DFT results

With DFT-r2SCAN, we obtain for Ta at the (10-12)[1-210] symmetric tilt grain boundary in hcp Ru (substituting for Ru 2.9 Å from the boundary plane, one solute atom per 0.69 nm²) (remark: this method missed its lab check) an E_seg vs. substitutional solute in bulk Ru (E_seg < 0: segregation favored) of -0.13 eV.

With DFT-r2SCAN, we obtain for W at the coincidence interface of Ru(0001) with Si-terminated 3C-SiC(111) (substituting on the most open Ru site, one solute atom per 0.76 nm², matched at 4:3 surface cells, rotated by 30°, SiC strained by 1.4% and 1.4%) (remark: not checked against measurements; an idealized interface, with no sites tried inside the SiC) an E_seg vs. substitutional solute in bulk Ru (E_seg < 0: segregation favored) of -0.32 eV.